{"compound": "P63/mmc Dy(10-11) on Pmc21 InGaN2(010) [wurtzite (10-10)]", "method": "r2SCAN+rVV10", "remark": "this method failed a lab check: work of separation", "interfacial work of separation [J/m²]": 3.20}